Computed values

## SiH2CH3 on PF3-precovered (2.9 nm⁻²) Ni-terminated δ-Ni2Si(100), b<a<c, supercell area of 1.05 nm²
r2SCAN+rVV10//rev-vdW-DF2 results
remark: the same calculation in rev-vdW-DF2 missed its lab check on clean surfaces; the layer rearranges into a higher form than its reference, and a lower one may exist
formation energy (against CH4(g), SiH4(g) and H2(g)): -1.74 eV
change in adsorption energy from the clean surface (positive if weaker): 0.31 eV

## HCO(ads) on CO-precovered Ru(0001) with a CO areal density of 5.9 × 10^14 cm⁻², supercell area of 1.02 nm²
RPBE//rev-vdW-DF2 results
remark: the same calculation in rev-vdW-DF2 missed its lab check on clean surfaces; an adsorbed state may be short-lived
formation energy (against CH4(g), H2O(g) and H2(g)): 2.19 eV
change in adsorption energy from the clean surface (positive if weaker): 0.31 eV

## Al(iPr-amd)(C2H5) adsorbed at the Al-terminated NiAl(100) surface, iPr-amd: N,N'-diisopropylacetamidinate
optB88-vdW//rev-vdW-DF2 results
remark: the same calculation in rev-vdW-DF2 missed its lab check
formation energy (against Al(s), CH4(g), NH3(g) and H2(g)): 4.15 eV

## interstitial oxygen in amorphous indium gallium oxide (In:Ga = 1:5), site in which it sits as a peroxide ion with charge 0, one O having Ga neighbours at 2.00, 2.02 Å and the other Ga at 1.86 Å plus In at 2.52 Å, Fermi level at E_CBM, μ_O = ½E_tot(O2)
HSE06 (relaxed in HSE06) results
remark: a learned potential made the glass; not checked against measurements, and a related check on crystals missed; one site in one model; includes a lasting rearrangement of the glass
formation energy (charge -1): 0.18 eV
formation energy (charge -2): -1.71 eV

## CH3CHCH adsorbed on Al/Cu-terminated θ-CuAl2(101)
rev-vdW-DF2 results
remark: this method missed its lab check
formation energy (against CH4(g) and H2(g)): 2.45 eV

## H_ad on the Si-terminated NiSi2(111) slab already carrying 15.6 Ni adatoms per nm², supercell area of 1.15 nm²
optB88-vdW//rev-vdW-DF2 results
remark: the same calculation in rev-vdW-DF2 missed its lab check on clean surfaces
formation energy (against H2(g)): 0.06 eV
change in adsorption energy from the clean surface (positive if weaker): 0.36 eV

## cyclo[C(CH3)(NCH3)N(CH3)SiH2] on NiSi(010), terminated by both Ni and Si, axes b < a < c
RPBE//rev-vdW-DF2 results
remark: the same calculation in rev-vdW-DF2 missed its lab check; a bond is so stretched that an adsorbate may be little more than its pieces; some starts fell apart, so it may be short-lived
formation energy (against CH4(g), NH3(g), SiH4(g) and H2(g)): 5.40 eV

## adsorbed cyclo-CCCH2CH2CCCHCH on the (100) surface of iridium
RPBE//rev-vdW-DF2 results
remark: the same calculation in rev-vdW-DF2 missed its lab check
formation energy (against CH4(g) and H2(g)): 9.72 eV